Calculated properties

compound  symmetry  functional  hole eff. mass (directional harmonic avg.) [m₀]
K2AgRhCl6  Fm-3m  DFT (PBEsol)  2.278